1. C1 Cu1 S2 V2 in P3m1: DFT (LDA) calculated bandgap energy 0.0 eV
2. Ag2 Ni1 O4 Pt1 in P2/m, -1.5% [010] uniaxial strain: PET-OMat-S (machine-learned potential) (remark: without LO-TO splitting) highest phonon wavenumber at q = 0 (without LO–TO splitting) 610 cm^-1
3. MoGeSi in I4mm: DFT-PBEsol (remark: without LO-TO splitting) highest phonon wavenumber at q = 0 (without LO–TO splitting) 362 cm^-1
4. Au1 I2 K3 in I4/mmm: WC calculated bandgap energy 3.1 eV